First-principles data

compound  case  theory  remark  shortest bond length Hf-O [Å]  longest bond length Hf-O [Å]  bond length Hf-O (to the adsorbate) [Å]
aminated monoclinic HfO2(001), with 3.8 bridging NH2 and 3.8 bridging OH per nm²  surface Hf atom (bonded to 5 O, and to O of the adsorbate; 1.4 Å below the adsorbate-free surface's top heavy atom) beside reacted CoCp(CO)2 (turned into C7H7CoNO2 (with NH2 from the slab, on Hf)), coverage 0.95 per nm²  r²SCAN+rVV10  the surface is metastable, as it has a lower form; other products may be lower  1.97  2.17  2.20